According to one-shot HSE06 on r²SCAN+rVV10 orbitals and geometries, a vacuum-separated ZrO2 (100) slab containing 6 cation planes and constructed from the antipolar orthorhombic structure (space group Pbca) (indexed on a 10.1 × 5.3 × 5.1 Å cell, with 1 × (O replaced by 2 Cl) on each face per 27 Å² cell) (remark: this method missed its lab check; the k-mesh can miss a band edge) has an ionisation potential from the bulk valence band maximum averaged over the two faces of 9.78 eV.
At the HSE06 level, tetragonal ZrO2 (P42/nmc) whose cation sites are 6.25% Y and 3.12% Si and whose O sites are 1.56% vacant for charge compensation (stress-free, one quasi-random Zr29Y2SiO63 cell) (remark: the same calculation in r2SCAN+rVV10 missed its lab check; the tetragonal cell is distorted, and is tetragonal only on average) shows a mean static dielectric constant at fixed strain of 38.1, a lowest principal static dielectric constant at constant strain of 22.2, an intermediate principal static dielectric constant at constant strain of 41.6 and a maximum principal static dielectric constant, strain-clamped of 50.4.
At the ωB97M-V/SMD//B3LYP-D4 with no outer waters level, the aqueous conversion of [TiF3(OH)2]⁻ (trigonal bipyramidal, singlet) to [TiF3(OH)2(H2O)]⁻ (octahedral, singlet) (balanced by liquid water) (remark: not checked against measurements) shows a ΔG⦵ at 25 °C of 7.7 kJ mol⁻¹.
At the HSE06 level, the V_Hf-Si_Hf associate in monoclinic hafnium oxide (charge -3, spin 1/2, about C1 symmetry, nucleus: Hf with 7 O at 2.04 to 2.24 Å, 2.21 Å from the atom with the most spin) shows a net spin within the atom's Voronoi cell of -0.009 electrons, an integrated p spin density inside the atomic PAW sphere of -0.001 electrons and a d-orbital spin population in the atom's PAW sphere of -0.009 electrons.
At the PBEsol + harmonic transition-state theory on rescaled r²SCAN geometries and vibrations level, migration of the F interstitial in copper dialuminide (CuAl2) [I4/mcm] (in the fastest direction, along [001]) (remark: not checked against measurements) shows a log10 of the diffusion coefficient in m²/s at 100 °C of -9.8, a log10 of the diffusion coefficient in m²/s at 400 °C of -8.2, a log10 of the diffusion coefficient in m²/s at 800 °C of -7.4, a diffusion activation energy Q (from the slope of the Arrhenius plot at 400 °C) of 0.27 eV and a log10 of the diffusion pre-exponential factor D0 (m²/s) at 400 °C of -6.1.
According to CCSD(T)//ωB97X-D3(BJ), the reaction SbCl5(g) + e⁻ → SbCl4⁺(g) + Cl(g) + 2e⁻ (remark: not checked against measurements) has a thermodynamic threshold energy at 0 K of 10.57 eV.
According to BEEF-vdW on rescaled rev-vdW-DF2 geometries, outward hopping of atomic hydrogen at Si-terminated tetragonal MoSi2(112) (1.2 H atoms/nm², from its most stable site up to 2.15 Å deep to that on the surface) (remark: not checked against measurements) has an overall barrier height excluding zero-point energy of 0.50 eV.
At the transition-state theory with Eckart tunneling on PBE0-D3(BJ)//ωB97X-D3(BJ) level, the exchange reaction TaF5(g) + SiH(CH3)3(g) → TaHF4(g) + SiF(CH3)3(g) (remark: not checked against measurements) shows a log₁₀ of the second-order rate constant (cm³ molecule⁻¹ s⁻¹) in the infinite-pressure limit at 100 °C of -21.4, a log₁₀ of the second-order rate constant (cm³ molecule⁻¹ s⁻¹) in the infinite-pressure limit at 200 °C of -20.0, a log₁₀ of the second-order rate constant (cm³ molecule⁻¹ s⁻¹) in the infinite-pressure limit at 300 °C of -19.0 and a log₁₀ of the second-order rate constant (cm³ molecule⁻¹ s⁻¹) in the infinite-pressure limit at 400 °C of -18.3.
According to HSE06 on r²SCAN geometries, an O atom (bonded to 2 In and 2 Zn; 3.80 Å from the defect) at an O vacancy (charge +2; the missing O was bonded to 1 In, 1 Ga and 1 Zn; nearest metals In at 2.6 Å, Zn at 2.7 Å, Zn at 2.8 Å, Ga at 2.9 Å and In at 3.1 Å) in melt-quenched amorphous InGaZnO4 (quench rate 270 K/ps) (remark: such values missed their lab check; a learned potential made the glass; includes a lasting rearrangement of the glass) has a nuclear quadrupole coupling constant C_Q of ¹⁷O of 2.84 MHz.
At the r²SCAN level, a Zn atom (bonded to 5 O; to 4 O without the defect; 3.57 Å from the defect) at an O vacancy (charge 0; the missing O was bonded to 2 In and 2 Zn; nearest metals Zn at 1.6 Å, In at 1.9 Å, In at 2.2 Å, Zn at 2.4 Å and In at 3.5 Å) in amorphous In-Ga-Zn-O (In:Ga:Zn = 2:1:1) (remark: such values missed their lab check; a learned potential made the glass) shows a ⁶⁷Zn quadrupole coupling constant (C_Q) of 13.8 MHz and a ηQ of 0.87.
According to r²SCAN, an O vacancy with added F near the interface of La-doped HfO2/SiO2 on Si(001) (0.2 Å into the amorphous HfO2 from interface 2, the first interface of SiO2 with HfO2) (remark: one site in one model; shallow levels aren't counted) has a stable charge state throughout the Si band gap of 1 e.
At the r²SCAN ΔSCF on r²SCAN+rVV10 geometries level, an O atom (bonded to C, and to W of the surface; accepting an H bond from O) of intact adsorbed hexafluoroacetylacetone (enol) on W(110) (clean surface) (coverage 0.88 per nm²) (remark: not checked against measurements) shows a core-level O 1s binding-energy shift (relative to O bonded to C in gaseous Hhfac, after adding the adsorbate-free surface's work function) of -2.85 eV, an initial-state part of the O 1s shift (relative to O bonded to C in gaseous Hhfac, after adding the adsorbate-free surface's work function) of 0.02 eV and a final-state (screening) part of the O 1s shift (relative to O bonded to C in gaseous Hhfac, after adding the adsorbate-free surface's work function) of -2.87 eV.
According to transition-state theory on HSE06-D3(BJ)//r²SCAN+rVV10, the reaction O-[C8H11O2Si]* + Ru(EtCp)2 → O-Ru(EtCp)* + [C8H11O2Si]EtCp (Ru(EtCp)2 = bis(ethylcyclopentadienyl)ruthenium) at a full inhibitor layer of trimethoxy(phenyl)silane (bound by SiPh(OMe)3 + H* → SiC8H11O2* + CH4O; 2.1 per nm²), less one molecule per cell, on amorphous SiO2 with 4.1 OH/nm² (1.45 nm² cell, gas at 10 Pa) (remark: not checked against measurements; a higher saddle may lie on the way; from a constrained structure, not a true saddle; one patch of a glass that a learned potential made; the reference layer relaxed to a lower form; the slab has a lower form; with estimated vibrations) has a common logarithm of the net per-site reaction rate in s⁻¹ at 150 °C, competition from other reactions ignored of -49.7, a common logarithm of the net per-site reaction rate in s⁻¹ at 250 °C, competition from other reactions ignored of -40.5 and a common logarithm of the net per-site reaction rate in s⁻¹ at 350 °C, competition from other reactions ignored of -34.2.
According to r²SCAN+rVV10, a short-circuited TaN(111)/Al0.75Y0.25N(0001)/TaN(111) capacitor with a wurtzite film and N-terminated electrodes (8 cation planes thick, ordered alloy with zigzag chains of the rarer cation, rock-salt TaN strained to fit the film, abrupt single-domain model, at the interface that the polarization points away from) (remark: not checked against measurements; the electrode is strained by up to 7.8%; an electrode reconstructed) has a film–electrode spacing, measured from the outermost cations to the first electrode plane of 2.93 Å, an out-of-plane buckling of the electrode's atomic layer adjacent to the film of 0.16 Å, a total Bader charge in the interface-side half of the electrode slab of 2.07 e/nm², an average Bader charge of the film's outermost N atoms of -2.09 e and a signed distance from the film's outermost cation plane to its outermost nitrogen atom (outward positive) of 0.55 Å.
According to r²SCAN-D4//ωB97X-D3(BJ), gaseous C5F10O (name: perfluoro(3-methyl-2-butanone)) has an adiabatic IE of 10.69 eV.
At the ωB97M-V/SMD//B3LYP-D4 with 12 explicit outer waters and a learned potential's vibrations level, the aqueous conversion of [Cu(C6H5N3)(H2O)2]⁺ (trigonal planar, singlet, ligand bound by 1 ring N, protonated at ring N) to [Cu(C6H5N3)(H2O)3]⁺ (tetrahedral, singlet, ligand bound by 1 ring N, protonated at ring N) (balanced by liquid water; ligand, in any protonation state: benzotriazole) (remark: not checked against measurements; unsure by about 10 kJ/mol) shows a ΔG⦵ at 25 °C of 5.0 kJ mol⁻¹.